gaseous Se(NEtMe)2, name: bis(ethylmethylamido)selenium by binary-encounter-Bethe (BEB) theory on Hartree-Fock orbitals with an ωB97M-V threshold (remark: not checked against measurements) → electron kinetic energy at the ionisation cross-section peak (E_peak) 74 eV
ZnSe, Au_{Zn}, total magnetic moment 2 μB for q = +1 and 1 μB for q = 0 by DD-r2SCAN → total mass-weighted distortion ΔQ (+1/0) 5.89 amu^½ Å, peak atomic displacement for the +1/0 charge-state pair 0.34 Å
adsorbate-free Cu(111), O atom (in Cl2MoO; bonded to Mo) of the adsorbed product of the step MoO2Cl2 → MoOCl2* + O*, coverage 1.14 × 10¹⁴ cm⁻² by RPBE ΔSCF on r2SCAN+rVV10 geometries (remark: not checked against measurements; not fully relaxed in its magnetic state; the product may have lower forms) → ΔBE(O 1s) vs. O bonded to Mo in MoO2Cl2(g) (adsorbate-free surface work function Φ added) -3.21 eV
HfAl3 in I4/mmm, isolated [100] nanowire with a diameter of 1.49 nm, made, D0_22, 40-atom repeat unit (Al30Hf10), T = 300 K, axial transport by r2SCAN (remark: not checked against measurements; partly reconstructed from the ideal cut; magnetic here, unlike the bulk, perhaps spuriously; functionals differ widely on its moments) → ballistic conductance G_b 5.89 G₀, G_ballistic/A 0.263 ×10¹⁵ S/m², per-area ballistic conductance ratio (G/A)/(G/A)_bulk 0.505, electrical conductivity normalized to the bulk value for the same constant relaxation time 0.186, majority-spin fraction of the ballistic conductance 49 %
H-covered Ge(001)-2×1, neutral Te atom on Ge's site, 1.28 nm² cell by HSE06-D3(BJ)//r2SCAN+rVV10 (remark: r2SCAN+rVV10 missed its lab check; its electronic state is in doubt) → layer-9-to-layer-2 segregation energy, negative values favour segregation -0.61 eV, segregation energy to the 3rd atomic layer from the 9th, between the dimer rows (negative = energetically favored) -0.35 eV, E_seg(9→4), inter-row site, negative = favourable -0.15 eV, fourth-layer segregation energy under a dimer row, referenced to the ninth layer, negative if favourable 0.15 eV, layer-9-to-layer-6 segregation energy, negative values favour segregation -0.01 eV, E_seg (layer 9 → layer 1), with that site's H released as ½ H2(g), negative if favorable -1.79 eV
4H-SiC, C_{Si}–Sc_{Si} center, 4H polytype, charge -1, C1 symmetry, local vibrational mode: the 5th highest of 5, mostly of atoms other than the defect's C, in a phonon gap by r2SCAN → kinetic-energy fraction of the mode carried by the higher-contributing of 2 C atoms 1.71 Å from the defect's C 0.36, kinetic energy distribution (KED) fraction of the mode for C at 1.71 Å from the defect C (lower-share atom of 2) 0.28, mode kinetic energy fraction on the defect C 0.07
second transition state for cleavage of the Zr–O bond in the ZrO2 cluster model Zr(OH)2F-OZr(OH)3 by HF2⁻ in water, 3 further explicit waters, etchant at 1 mol/L, a path on which the metal first binds the new group; at this point: Zr-F forms by ωB97M-V/SMD//B3LYP-D4 → Zr-F Wiberg bond order (forming bond) 0.09
the gas-phase dissociative electron attachment e⁻ + Hf(NMe2)3(NSi2H6) → Hf(NMe2)2(NSi2H6)⁻ + NMe2 by B2GP-PLYP-D3(BJ)//ωB97X-D3(BJ) (remark: not checked against measurements) → 0 K thermochemical threshold energy 3.66 eV
clean, distorted cubic TaN(100) surface, Cl atom (bonded to Ta of the surface; one of 2 alike) of reacted SOCl2 (split into OS (on Ta) and 2 × Cl (on Ta)), coverage 0.65 × 10¹⁴ cm⁻² by PBEsol ΔSCF on r2SCAN+rVV10 geometries (remark: its lab check passed, but had no case like this; the thin slab distorts; the surface is metastable, as it has a lower form; the slab is probably too thin, so it may be 0.4 eV off; other products may be lower) → binding energy of the Cl 2p3/2 photoemission line (zero at the Fermi level, calibrated using one measured line) 198.28 eV
interstitial O in amorphous In-Ga-Zn oxide (In:Ga:Zn = 10:1:1), at a site where it rests at charge 0 as a peroxide ion, with O bonded to In at 2.17 Å, In at 2.21 Å, and O bonded to In at 2.16 Å, In at 2.24 Å by r2SCAN (remark: a learned potential made the glass; not checked against measurements, and a related check on crystals missed; a single hole may be bound too weakly; one site in one model) → (2-/1-) defect level below the bottom of the conduction band 0.52 eV, (2-/1-) defect level above the top of the valence band 0.52 eV
amorphous In-Ga oxide (In:Ga = 1:5), Ga atom (bonded to 5 O at 1.85 to 1.99 Å), defect-free, quenched sample 6 by r2SCAN with semicore states (remark: such values missed their lab check; a learned potential made the glass) → ⁷¹Ga quadrupole coupling constant (C_Q) 10.4 MHz
partially F-terminated AlN(0001) (three F to every four top Al atoms), surface F atom (bonded to Al, and to Hf of the adsorbate; 0.2 Å below the adsorbate-free surface's top heavy atom; one of 2 alike) beside intact adsorbed Hf(NMe2)4, coverage 1.00 × 10¹⁴ cm⁻² by r2SCAN on r2SCAN+rVV10 geometries (remark: the slab has an unscreened polarization field; partly dissociated, with a bond stretched by over 18%; a bond of the surface opens) → F Bader charge (ground state) -0.85 e, net Bader charge of the core-ionized fluorine atom, core-hole charge included -0.06 e
α-In2Se3-type Al2Se2Te monolayer ordered Se-Al-Se-Al-Te upward, AbBaC-stacked polar form on its own relaxed lattice, the reference polar form having its fourfold metal below by r2SCAN+rVV10 (remark: not checked against measurements) → total energy minus that of the polar structure 7.67 meV per 5-atom cell
Hf(OtBu)4 adsorbed on Si0.5Ge0.5(100)-(2×1), with one H on each dimer atom, molecularly adsorbed at 0.41 per nm² by r2SCAN+rVV10 (remark: one random arrangement of the alloy) → surface distortion energy 0.01 eV, E(adsorbate in adsorbed geometry) − E(relaxed free adsorbate) 0.08 eV, ΔE_int of the deformed adsorbate and slab -0.81 eV, nonlocal dispersion contribution to the adsorption energy -0.74 eV
dissociative (e,2e) reaction of gas-phase GaCl2(NiPr2) leading to neutral GaCl2 and structurally rearranged NiPr2⁺ by ωB97M-V//ωB97X-D3(BJ) (remark: not checked against measurements) → 0 K thermochemical threshold energy 7.73 eV
β-Si3N4(0001) functionalized with NH2 at 6.0/nm² and NH at 6.0/nm², band of the scissor of NH2 bonded to Hf and Si (mixed with the scissor of NH2 bonded to Hf; scissor of NH2 bonded to Si; 2 modes per cell) at the reacting site before the step N-H* + N-Hf(NH2)3* → (N)2Hf(NH2)2* + NH3 (earlier: HfCl4 binds at N-H and loses Cl as HCl, then NH3 replaces the grafted group's Cl with NH2, releasing HCl (three times)), A_cell = 1.5 nm² by r2SCAN+rVV10 (remark: such values missed their lab check in r2SCAN+rVV10) → lowest harmonic frequency in the band 1563 cm⁻¹, harmonic vibrational frequency of the band's highest mode 1595 cm⁻¹
aqueous [WO2(C6H4O2)2]²⁻ ion, octahedral, singlet, ligand bound by 4 phenolic O; ligand, in any protonation state: catecholate by ωB97M-V/SMD//B3LYP-D4 with 12 explicit outer waters → total outer-water charge (IAO) -0.50 e
amorphous Ga-Zn mixed oxide with a molar Ga-to-Zn ratio of 1:1, Ga atom (bonded to 4 O at 1.83 to 1.88 Å) (the highest in coupling of 3 such), sample 6, generated by quenching, no defect introduced by LAK on r2SCAN geometries (remark: such values missed their lab check; a learned potential made the glass) → ⁷¹Ga quadrupole coupling constant (C_Q) 10.8 MHz
bare a-InGaZnO4 surface, one impact of a neutral 25 eV Ar atom, perpendicular impact, aimed 0.86 Å laterally from an O atom lying 2.0 Å beneath the top and 1.02 Å from a Zn atom 2.0 Å beneath the top, 0 K slab by r2SCAN molecular dynamics (remark: one trajectory, not a mean; a learned potential made the glass) → maximum recoil energy E_r,max of In slab atoms 1.71 eV, maximum recoil energy E_r,max of Ga slab atoms 1.85 eV, maximum recoil energy E_r,max of Zn slab atoms 8.61 eV
amorphous oxide with a metal composition of In:Ga:Zn = 1:2:1, hydroxyl's O at interstitial H (charge +1) by LAK with a full core hole on r2SCAN geometries (remark: such values missed their lab check; a learned potential made the glass; some sites include a lasting rearrangement of the glass) → dispersion (1 s.d.) of oxygen K-edge X-ray absorption centroids across 32 sites 0.28 eV, site-averaged O K-edge XANES centroid for O coordinated by 2 Ga (8 sites, range 528–548 eV, broadening 1 eV, aligned to the experimental ZnO peak) 539.49 eV, center of gravity of the O K-edge absorption between 528 and 548 eV, averaged over the 5 sites with 1 Ga and 1 Zn nearest neighbors (1 eV broadening, calibrated against the experimental ZnO peak) 539.48 eV, center of gravity of the O K-edge absorption between 528 and 548 eV, averaged over the 3 sites with 2 In and 1 Zn nearest neighbors (1 eV broadening, calibrated against the experimental ZnO peak) 539.13 eV, center of gravity of the O K-edge absorption between 528 and 548 eV, averaged over the 5 sites with 1 In and 1 Ga nearest neighbors (1 eV broadening, calibrated against the experimental ZnO peak) 539.62 eV, centre of gravity of the oxygen K-edge absorption spectrum over 528–548 eV, with 1 eV broadening and calibration to the measured peak of ZnO, averaged across the 3 sites with 1 In, 1 Ga and 1 Zn as bonded neighbours 539.55 eV
lone Pd ad-atom on Pt(111), without surface reaction by RPBE (remark: the same calculation in r2SCAN+rVV10 missed its lab check) → energy released on adsorbing a free atom from vacuum (positive if exothermic) 2.68 eV
bare Ag(111) substrate, ordered monolayer of the thiol C7H8S (R-SH → RS* + ½ H2, R = benzyl), 4.63 molecules per square nanometre, with 2 in the computational cell by rev-vdW-DF2 (remark: this kind of calculation missed its lab check; without the metal adatoms that real thiolates bind) → d_SAM (top uncoated-surface atom to top adsorbate atom, excl. H) 7.2 Å
CH3C(CH)NC(CH2)NC(CH2)CH2* → CH3C(C)NC(CH2)NC(CH2)CH2* + H* on Al/Cu-terminated η2-CuAl(001) (axes b < c < a) by rev-vdW-DF2 (remark: this method missed its lab check) → E_TS − E_IS, with the adsorbed reactant as initial state 1.39 eV
clean (111) surface of rhodium, recoil ejection of Rh from the surface, Rh given momentum along the outward surface normal, 9 Rh-Rh bonds to the rest of the surface, no atom above it, 0.75 nm² cell, 0 K by r2SCAN molecular dynamics (remark: not checked against measurements) → outward kinetic energy of the emitted rhodium atom far from the surface, estimated for a recoil of 7.48 eV 0.32 eV, outward kinetic energy of the emitted rhodium atom far from the surface, estimated for a recoil of 9.935 eV 2.81 eV
gaseous GeHFCl2, name: dichlorofluorogermane by G0W0@ωB97X-D3(BJ)//ωB97X-D3(BJ) → binding energy of occupied level 7 counted down from the HOMO, degenerate levels counted once 16.2 eV, binding energy of occupied level 8 counted down from the HOMO, degenerate levels counted once 19.5 eV
amorphous oxide with a metal composition of In:Ga:Zn = 2:3:1, Ga atom (neighbours O at 1.80, 1.87, 1.87 and 1.91 Å; nearest metal Ga at 3.13 Å), sample 4, generated by quenching, no defect introduced by LAK ΔSCF on r2SCAN geometries (remark: not checked against measurements; a learned potential made the glass) → gallium 2p core-level binding energy minus its mean value in the film without defects 0.37 eV
m-HfO2, F_{O}–Nb_{Hf} center, charge +1, spin 1/2, on the O site with 3 Hf at a mean 2.08 Å, about C1 symmetry, nucleus: Hf with 7 O at 2.04 to 2.25 Å, 3.56 Å from the atom with the most spin by DD-PBE0 on HSE06 geometries → Voronoi spin population of the atom 0.003 electrons
Si2N2O in Cmc21, Al on Si's site next to P on Si's site, charge +1, spin 1/2, about C1 symmetry, nucleus: O with 2 Si at 1.61 to 1.64 Å, 2.65 Å from the atom with the most spin by DD-PBE0 on HSE06 geometries → a_iso(¹⁷O) -11.9 MHz, anisotropic part b of the ¹⁷O hyperfine interaction (A∥ = a_iso + 2b) -4.41 MHz, ¹⁷O C_Q -5.21 MHz, Voronoi spin population of the atom 0.023 electrons
hexagonal La2O3, Y_{La}, charge +1, spin 1/2, about C1 symmetry, nucleus: La with 7 O at 2.30 to 2.85 Å, 2.85 Å from the atom with the most spin by PBEsol on HSE06 geometries (remark: the isotropic part lacks core polarization) → isotropic hyperfine constant a_iso of ¹³⁹La -18.8 MHz, ¹³⁹La dipolar hyperfine term A_dip (A∥ = A_iso + 2A_dip) 7.18 MHz
additional Cl atom in a-Ti35Al15N50, in one cell, at the most stable site, with nearby atoms Al 2.47, Ti 2.47, Ti 2.57, Al 2.74, N 2.79, N 2.83 Å away, without zero-point energy by r2SCAN (remark: not checked against measurements; the glass itself settled at a site, which makes this unsure; a cell of the glass isn't fully settled; a most stable site has a host atom moved to another place, and a lower one may have been missed; a learned potential made the glass) → solution energy E_s per dissolved atom at the energetically preferred site, from Cl2 gas -2.25 eV
MgO, Sc_{Mg}–Ti_{Mg} center, charge 0, spin 3/2, about C2v symmetry, nucleus: O with 5 Mg at 2.03 to 2.11 Å and 1 Ti at 2.21 Å, 2.21 Å from the atom with the most spin, mean of 2 alike by HSE06 → a_iso(¹⁷O) 0.42 MHz, anisotropic part b of the ¹⁷O hyperfine interaction (A∥ = a_iso + 2b) 1.17 MHz, ¹⁷O C_Q -0.25 MHz, EFG asymmetry (V_xx − V_yy)/V_zz 0.66, Voronoi spin population of the atom 0.060 electrons, local p-channel spin population (PAW-sphere projection) 0.014 electrons
CO-precovered Mo(110) (10.7 CO per nm²) with adsorbed C2H5, lateral cell area: 1.12 nm² by RPBE//rev-vdW-DF2 (remark: the same calculation in rev-vdW-DF2 missed its lab check on clean surfaces) → ΔE_f [CH4(g)/H2(g) reference] 3.33 eV, change in adsorption energy relative to the clean surface (positive = weaker binding) 2.00 eV